DFT results

## amorphous Ti-Ta-Zr-O (cation ratio Ti:Ta:Zr = 39:37:24)
r2SCAN+rVV10 results
remark: a learned potential made the glass
density ρ: 5.925 g/cm3
Young's modulus (Y): 105 GPa
mean number of nearest neighbours around a cation: 5.88
avg. bond length: 2.001 Å
energy of formation: -3.25 eV atom⁻¹

## amorphous Ge46Sb19As5Te30
r2SCAN with HSE06's shift results
remark: a learned potential made the glass; this method failed a lab check: Tauc gap, between like materials
calculated Tauc gap energy E_T: 0.341 eV

## amorphous H50B18N18Si14 at 1.969 g/cm³
r2SCAN+rVV10 results
remark: a learned potential made the glass
Young's modulus (Y): 87.2 GPa
avg. bond length: 1.658 Å
energy of formation: -0.303 eV atom⁻¹
p: 8.9 GPa

## amorphous Al-Y-Si-Ti-O (cation ratio Al:Y:Si:Ti = 40.5:36:13.5:10)
DFT-r2SCAN results
remark: a learned potential made the glass
calculated energy gap including band tails: 3.27 eV

## amorphous Ge-Se-Si-Te (27 at.% Se, 20 at.% Si and 13 at.% Te, balance Ge)
DFT-r2SCAN results
remark: a learned potential made the glass
total dielectric constant (electronic + ionic): 18.7

## amorphous Zn50Ge30W20 oxide
DFT-r2SCAN results
remark: a learned potential made the glass
total dielectric constant (electronic + ionic): 11.3

## amorphous Zn-Si-W-Sn-O (cation ratio Zn:Si:W:Sn = 44:30:20:6)
r2SCAN with HSE06's shift results
remark: a learned potential made the glass
calculated Tauc gap energy E_T: 4.31 eV
real part of the refractive index at 633 nm: 1.798

## amorphous Zr-Pb-Ti-O (cation ratio Zr:Pb:Ti = 50:39:11)
DFT-r2SCAN results
remark: a learned potential made the glass
total dielectric constant (electronic + ionic): 25.3

## amorphous Ni5Au4Ca
DFT-r2SCAN results
remark: a learned potential made the glass
density ρ: 12.04 g/cm3
mean coordination: 11.8
avg. bond length: 2.740 Å

## amorphous Ta-Hf-La-Te-O (cation ratio Ta:Hf:La:Te = 69:15:5:11)
DFT-r2SCAN results
remark: a learned potential made the glass
total dielectric constant (electronic + ionic): 17.9

## amorphous Se-Te-As (10 at.% Te and 5 at.% As, balance Se)
r2SCAN+rVV10 results
remark: a learned potential made the glass
density ρ: 4.398 g/cm3
Young's modulus (Y): 13.0 GPa
mean coordination: 2.07
avg. bond length: 2.420 Å
energy of formation: 0.0855 eV atom⁻¹

## amorphous Pb-Bi-Te-O (cation ratio Pb:Bi:Te = 46:29:25)
r2SCAN+rVV10 results
remark: a learned potential made the glass
density ρ: 7.364 g/cm3
Young's modulus (Y): 30.1 GPa
mean number of nearest neighbours around a cation: 4.44
avg. bond length: 2.257 Å
energy of formation: -1.23 eV atom⁻¹

## amorphous Ge25Se40Te35
DFT-r2SCAN results
remark: a learned potential made the glass
total dielectric constant (electronic + ionic): 12.9

## amorphous S-Ge-Se-As (16 at.% Ge, 16 at.% Se and 5 at.% As, balance S)
r2SCAN with HSE06's shift results
remark: a learned potential made the glass
real part of the refractive index at 1550 nm: 2.161

## amorphous Si-P-B-O (cation ratio Si:P:B = 50:30:20)
r2SCAN with HSE06's shift results
remark: a learned potential made the glass
calculated Tauc gap energy E_T: 7.77 eV
real part of the refractive index at 633 nm: 1.501

## amorphous Si61Mg28Al11 oxide
DFT-r2SCAN results
remark: a learned potential made the glass
total dielectric constant (electronic + ionic): 5.87